First-principles data

gaseous SeF4, name: selenium tetrafluoride by PBE0-D3(BJ)//ωB97X-D3(BJ) (remark: not checked against measurements) => vertical ionisation energy (VIE) 12.91 eV, IE_ad 12.25 eV, vertical electron affinity 0.54 eV, anion VDE 4.42 eV
pristine C54 TiSi2(001), surface Ti atom (bonded to 8 Si, and to Cl of the adsorbate; level with the adsorbate-free surface's top heavy atom; one of 3 alike) beside intact adsorbed Si2Cl6, adsorbed at an areal density of 0.64/nm² by r2SCAN on r2SCAN+rVV10 geometries (remark: the thin slab distorts; the surface is metastable, as it has a lower form; partly dissociated, with a bond stretched by over 18%; at best metastable, as a reacted form is lower; a bond of the surface opens) => ground-state q_Bader(Ti) 1.28 e, QTAIM charge of Ti in the presence of the core hole, including the hole's charge 0.88 e, max–min spread in initial-state Ti 2p3/2 chemical shifts among like atoms 0.08 eV
a regular Ga-O bond near the interface of amorphous Al2O3 on amorphous InGa3Zn2O8, 1.3 Å into the amorphous Al2O3 from interface 1, total charge 0, reaction: among the atoms of Ga-O + H2, a step that breaks H-H and forms O-H and Al-H by HISS + transition-state theory with a kT/h prefactor (remark: one path at one site in one model; a more direct path may be much lower; a higher saddle may be missing; not checked against measurements) => log10(kf/s⁻¹) with zero-point energy correction at 125 °C -5.7, log10(kf/s⁻¹) with zero-point energy correction at 400 °C 2.1, log10 k_−1 (k_−1 in s⁻¹, reverse step, ZPE-corrected) at 125 °C 7.1, log10 k_−1 (k_−1 in s⁻¹, reverse step, ZPE-corrected) at 400 °C 9.7
commensurately strained In0.5Ga0.5P on (001) GaAs, P atom (bonded to 3 Ga at 2.39 to 2.40 Å and 1 In at 2.53 Å; 0.7 Å into the In0.5Ga0.5P from the interface) in a stack by HSE06 ΔSCF (remark: atoms' shifts narrowly missed their lab check; one small model of the interface; the alloy is an ordered stand-in) => P 2p XPS peak shift toward higher binding energy from the average position inside the In0.5Ga0.5P 0.08 eV
non-crystalline SiO2 carrying 4.1 OH per nm² of surface, C atom (in C4H11O2Si; bonded to 3 H and O) of the adsorbed product of the step O-Si(nPr)(OMe)2* + H2O → O-Si(nPr)(OH)(OMe)* + MeOH (earlier: Si(nPr)(OMe)3 binds at O-H and loses OMe as MeOH), adsorbed at an areal density of 0.69/nm² by r2SCAN ΔSCF on r2SCAN+rVV10 geometries (remark: its lab check passed, but had no case like this; one small patch, and a learned potential made the glass; the surface is metastable, as it has a lower form; the product may have lower forms) => C 1s core-electron binding energy (CEBE) from the adsorbate-free substrate's vacuum level on a scale anchored to one measured line 292.07 eV
reaction 5 Mo((CH3)3CN)2(N(CH3)2)2(g) + 3 SiCl4(g) → Mo5Si3(s) + 10 CH3C(CH2)CH3(g) + 10 CH3NCH2(g) + 4 H2(g) + 5 N2(g) + 12 HCl(g) by optB88-vdW//rev-vdW-DF2 (remark: this method missed its lab check, putting depositions too far uphill) => reaction energy (electronic) 27.06 eV, ΔG at 200 °C with each gas at 1 bar -0.29 eV, ΔG at 300 °C with each gas at 1 bar -5.21 eV, ΔG at 400 °C with each gas at 1 bar -10.13 eV
monoclinic HfO2 (P2_1/c), substitutional Te on the O site, charge state 0, at the O site coordinated by 3 Hf at 2.04–2.14 Å by DFT-r2SCAN (remark: such values missed their lab check) => initial-state ΔBE(O 1s) vs. defect-free crystal (single atom at r = 2.7 Å from defect center) -0.26 eV, initial-state ΔBE(O 1s) vs. defect-free crystal (single atom at r = 2.8 Å from defect center) -0.31 eV, initial-state ΔEB(O 1s), defective minus perfect crystal, for a single atom 2.9 Å from the defect centre (lower signed value of 2 site types there) -0.20 eV, O 1s BE(defective) − BE(pristine), initial state only, 2-atom mean for the higher-valued of 2 kinds of site at 2.9 Å from the defect centre -0.09 eV, initial-state O 1s core-level shift (CLS, binding-energy scale) from the perfect lattice for one atom in the shell 3.0 Å from the defect center, ranked 3rd of the shell's 3 site classes by decreasing value -0.17 eV, initial-state O 1s core-level binding energy shift relative to the pristine crystal for an atom 3.0 Å from the defect center (2nd highest value among 3 inequivalent site types at that distance) -0.03 eV
NO on the Co/Si-terminated (110) surface of CoSi2 by detailed balance with unit sticking on r2SCAN+rVV10//rev-vdW-DF2 (remark: the same calculation in rev-vdW-DF2 missed its lab check on binding energies) => log10(kd/s⁻¹) for desorption at 200 °C -5.7, log10(kd/s⁻¹) for desorption at 300 °C -2.0, log10(kd/s⁻¹) for desorption at 400 °C 0.6